DFT results

DD-RSH-CAM run on zinc-blende CdTe [F-43m], N on Te's site finished: r_min(N–Cd), charge state q = -1 = 2.19 Å, distance of the N atom from the lattice site, charge -1 = 0.01 Å
rev-vdW-DF2//r²SCAN+rVV10 run on OH adsorbed on bare GaP(110), coverage 0.80 per nm², intact (remark: the same calculation in r2SCAN+rVV10 missed its lab check) finished: adsorption energy E_ads (negative = exothermic) = -2.59 eV
DFT (r2SCAN) run on InP [F-43m, cubic], ordered substitutional alloy with As occupying 1/8 of the P sites, neutral In8P7As supercell, space group F-43m, (111)[11-2] shear, all other stress components relaxed finished: shear force per unit deformed area at 1.4% shear strain = 0.36 GPa, shear force per unit deformed area at 3.5% shear strain = 0.87 GPa, shear force per unit deformed area at 7% shear strain = 1.63 GPa, shear force per unit deformed area at 10.5% shear strain = 2.28 GPa, shear force per unit deformed area at 14% shear strain = 2.83 GPa, shear force per unit deformed area at 17.5% shear strain = 3.28 GPa
r²SCAN+rVV10 run on GaN (wurtzite), Zn content 16.7% and Ti content 16.7% of cation sites, (0001) film, +2% biaxial strain, Ga32Zn8Ti8N48 SQS cell, homogeneous polarization switching via the h-BN-like structure finished: mean anion displacement relative to the cations = 1.175 Å, path-averaged Z* per anion = -3.08 e
HSE06 ΔSCF on r²SCAN+rVV10 geometries run on bare Si0.5Ge0.5(100), with buckled dimers (p(2×2)), C atom (in C2H6Ga; bonded to 3 H and Ga; one of 2 alike) of reacted GaMe3 (split into C2H6Ga (on Ge) and CH3 (on Si)), coverage 0.82 per nm² (remark: its lab check passed, but had no case like this; one random arrangement of the alloy; other products may be lower) finished: binding energy Eb of the carbon 1s level with respect to the vacuum level of the surface without adsorbates (calibrated to one measured line) = 288.77 eV
r²SCAN ΔSCF run on Si2N2O [Cmc21], C on N's site next to N on O's site, charge +2, atom: Si with 3 N at 1.65 to 1.76 Å and 1 C at 1.80 Å, 1.8 Å from the defect (remark: such values missed their lab check; the frozen core may make Si's shifts 10 to 20% too large) finished: ΔEB(Si 2p) relative to the perfect crystal = 1.02 eV, initial-state contribution to the Si 2p core-level shift relative to the perfect crystal = 1.45 eV, screening contribution to the Si 2p binding-energy shift with respect to the pristine crystal = -0.43 eV
r²SCAN on r²SCAN+rVV10 geometries run on hydroxylated (001) surface of anatase TiO2 with 4.7 terminal OH groups per nm², adsorbed product of the step O-TiCl3* + H2O → O-TiCl2(OH)* + HCl (earlier: TiCl4 binds at O-H and loses Cl as HCl), 0.78 nm⁻² coverage (remark: the real surface's full reconstruction is left out; the product may have lower forms) finished: vacuum-level shift upon adsorption (vs. the adsorbate-free surface) = 0.02 eV
DFT (r2SCAN) run on 4H-SiC [P63mc], As on Si's site next to Sc on Si's site, 4H polytype, charge 0, on the Si site with 4 C at 1.89 to 1.90 Å and the Si site with 4 C at 1.88 to 1.89 Å (remark: such values missed their lab check) finished: initial-state ΔBE(Si 2p) vs. defect-free crystal (single atom at r = 4.0 Å from defect center) = 0.17 eV, initial-state chemical shift of the Si 2p binding energy with respect to the defect-free host, averaged over 2 atoms located 4.1 Å from the center of the defect = -0.21 eV, initial-state ΔBE(C 1s) vs. defect-free crystal (single atom at r = 4.4 Å from defect center) = 0.15 eV, initial-state ΔBE(Si 2p) vs. defect-free crystal (single atom at r = 4.6 Å from defect center) = -0.23 eV
TASK on r²SCAN geometries run on InGaZnO4 (space group R3m) with 4% Nb substitution on the Ga sublattice (4.9×10²⁰ cm⁻³), layered Ga/Zn ordering, periodically repeated neutral impurities of Cs symmetry, r2SCAN lattice of the pure host crystal, spin-orbit coupling not included (remark: the same calculation in HSE06 missed its lab check; the Fermi level is uncertain) finished: EF − EV = 3.700 eV, blue shift of the absorption edge = 1.038 eV
HSE06 on r²SCAN+rVV10 geometries run on Be-substituted wurtzite ZnO (8.33% cation-site substitution), (0001) film, biaxial strain ε = +3%, one Zn44Be4O48 quasirandom cell, lowest-lying unconstrained +P to −P path found, 48 f.u. finished: theoretical band gap (at the transition state) = 2.8 eV
DFT (PBEsol) run on amorphous SiO2 slab bearing 4.1 OH per square nanometer of surface, band of the C-H stretch of CH bonded to two C and Ru (5 modes per cell) at the reacting site before the step O-H* + O-Ru(C5H5)* → (O)2Ru* + CpH (earlier: RuCp2 binds at O-H and loses Cp as CpH), 1.5 nm² surface cell (remark: not checked against measurements; one small patch, and a learned potential made the glass) finished: per-cell infrared absorption intensity for light polarized normal to the surface = 0.5 km/mol
rev-vdW-DF2 run on Ag/graphene (single adatom) at 3% biaxial tension (remark: the same calculation in r2SCAN+rVV10 missed its lab check on barriers) finished: Ed (hopping, easiest direction) = 0.002 eV
r²SCAN+rVV10 run on β-Si3N4(0001) with 6.0 NH2 and 6.0 NH per nm², band of the symmetric N-H stretch of weakly hydrogen-bonded NH2 bonded to Hf and Si (2 modes per cell) at the reacting site after the step N-HfCl3* + N2H4 → N-HfCl2(NHNH2)* + HCl (earlier: HfCl4 binds at N-H and loses Cl as HCl), 1.5 nm² cell (remark: such values missed their lab check in r2SCAN+rVV10; the product may have lower forms) finished: lowest harmonic normal-mode frequency within the band = 3416 cm^-1, highest harmonic normal-mode frequency within the band = 3446 cm^-1, harmonic vibrational frequency for an electric field normal to the surface = 3418 cm^-1, ω_harm (E ∥ surface) = 3444 cm^-1
DFT (r2SCAN) run on Si_Mo substitution at the coincidence-site-lattice interface between tetragonal MoSi2(110) and bcc Ta(110), substituting on the most compressed Mo site, one antisite atom per 1.06 nm², matched at 3:7 surface cells, rotated by 24.7°, Ta strained by 1.4% and -3.1% (remark: not checked against measurements; an idealized interface, with no sites tried inside the Ta) finished: bulk-to-segregation-site energy difference for the solute, substitutional in bulk MoSi2 as reference (negative = exothermic segregation) = -1.01 eV
ωB97M-V//ωB97X-D3(BJ) run on reactant complex of the gas-phase abstraction Rh(Me-amd)(CO)2 + Br → Rh(CH3NC(CH2)NCH3)(CO)2 + HBr, doublet; Me-amd: N,N'-dimethylacetamidinate (remark: not checked against measurements) finished: enthalpy change from the free reactants at 298 K = -140.9 kJ/mol
rev-vdW-DF2//r²SCAN+rVV10 run on fluorinated alpha-Al2O3(0001), 10.2 F/nm², ligand transfer F* + SiCl3(CH3) → Cl* + SiFCl2(CH3), which hands Cl to a top Al atom (originally bonded to 2 O and 2 F), 1.37 nm² supercell (remark: not checked against measurements; the starting site has a lower form) finished: E_ads before reaction (negative = bound) = -0.39 eV, reaction energy at infinite separation of both reactants and products = -0.26 eV, ΔE_rxn (separated reactants → adsorbed products, before desorption) = -0.33 eV, energy to desorb the gaseous product = 0.07 eV
PBEsol with a finer k-mesh on r²SCAN+rVV10 geometries run on (001)-oriented polar orthorhombic HfO2 (space group Pca2_1) between short-circuited titanium-terminated TiN(111) electrodes, 8 cation planes thick, rock-salt TiN strained to fit the film, abrupt single-domain model, polarization counted from cubic fluorite, with 1 O added for each outermost cation at its top interface, at the top electrode (remark: the same calculation in r2SCAN+rVV10 missed its lab check; includes any change in the interface's bonding) finished: change in electron Schottky barrier height on polarization reversal (P away from minus toward the electrode) = 0.62 eV
r²SCAN+rVV10 run on Ru(0001), with a full layer of H in fcc hollows, C atom (in C8H23N2Si; bonded to 2 H, N and C; C-N 1.46 Å, C-C 1.52 Å; one of 2 alike) of reacted SiH2(NEt2)2 (turned into C8H23N2Si (with H from the slab, on Ru)), coverage 0.63 per nm² (remark: other products may be lower) finished: smallest bond length d(C–H) = 1.09 Å, distance from C to its farthest bonded H neighbor = 1.10 Å, Δz above the uppermost heavy atom of the adsorbate-free surface = 3.8 Å
DFT (r2SCAN) run on W2C [P-31m], O trapped at a vacancy of W, O next to 3 W and 1 C, including the vacancy's formation, O taken from H2O with release of H2, removed W referred to the pure element (remark: not checked against measurements) finished: heat of solution without zero-point correction = 2.02 eV, ZPE-corrected solution energy = 1.81 eV
r²SCAN molecular dynamics run on (100)-oriented Si (2×1 reconstruction, starting termination of one H per dimer atom, subsequent HF uptake of 5.1 nm⁻²), recoil ejection of SiF3 from the surface, one run with SiF3 recoiling as a unit at an initial 5.412 eV along the outward normal, bound to the surface by 1 Si–Si bond, its Si starting 1.48 Å below the uppermost atom, 1.18 nm² supercell at 0 K finished: force on SiF3 at 14.8 fs (positive back toward the surface) = 1.71 eV/Å, force on SiF3 at 31.3 fs (positive back toward the surface) = 2.09 eV/Å, force on SiF3 at 49.3 fs (positive back toward the surface) = 2.17 eV/Å, force on SiF3 at 71.8 fs (positive back toward the surface) = 2.10 eV/Å, force on SiF3 at 100.3 fs (positive back toward the surface) = 1.78 eV/Å, force on SiF3 at 164.8 fs (positive back toward the surface) = 0.34 eV/Å
r²SCAN+rVV10 run on SiH3(NiPr2) on the bare aluminum (111) surface, molecular adsorption, coverage 0.91 nm⁻² finished: shortest bond from adsorbate H to surface Al = 2.06 Å, maximum adsorption-induced Si–H bond length change = 0.041 Å
r²SCAN ΔSCF on r²SCAN+rVV10 geometries run on hydroxylated wurtzite ZnO(0001), with 5.6 bridging OH per nm², surface O atom (bonded to H and Zn; accepting an H bond from O; 0.6 Å above the adsorbate-free surface's top heavy atom) beside the adsorbed product of the step O-SnMe3* + H2O → O-SnMe2(OH)* + CH4 (earlier: SnMe4 binds at O-H and loses Me as CH4), coverage 0.92 per nm² (remark: its lab check passed, but had no case like this; the slab has an unscreened polarization field; the slab's own field lowers the top's lines by roughly 0.2 eV against the substrate's; the product may have lower forms) finished: binding energy Eb of the oxygen 1s level with respect to the vacuum level of the surface without adsorbates (calibrated to one measured line) = 534.13 eV, O 1s BE shift from the substrate signal = 0.85 eV, O 1s XPS shift due to initial-state effects, measured from the substrate's own peak = -0.30 eV
DFT (r2SCAN) run on non-crystalline In–Ga–Zn oxide with [In]:[Ga]:[Zn] = 2:1:3, Zn atom (bonded to 4 O; 2.64 Å from the defect) at an O vacancy holding one H (charge -1; as H on metal; the missing O was bonded to 3 In and 1 Zn; nearest metals In at 2.0 Å, In at 2.1 Å, Zn at 2.4 Å, Zn at 3.2 Å and Zn at 3.2 Å) (remark: not checked against measurements; a learned potential made the glass; it may ionize in a larger cell; metals trap two of the electrons, and in HSE06 such forms are almost never as stable as charge +1; includes a lasting rearrangement of the glass; without the cell's charged background, about 0.2 eV higher per unit of positive charge; with the core hole its sign may differ) finished: ΔEB(Zn 1s, initial state) with respect to the pristine-film Zn average = 0.31 eV, initial-state ΔBE(Zn 1s) vs. the same atom without the defect = 0.05 eV
RPBE//rev-vdW-DF2 run on the reaction Al(iPr-amd)(CH3)2* → Al(iPr-amd)(CH3)* + CH3* on Al-terminated Ni2Al3(10-11), iPr-amd: N,N'-diisopropylacetamidinate (remark: the barrier may be too low, as DFT didn't follow the whole path; the barrier may be far too high, as the path may not begin at the reactant's lowest pose) finished: TS energy vs. gas-phase reactant = 0.81 eV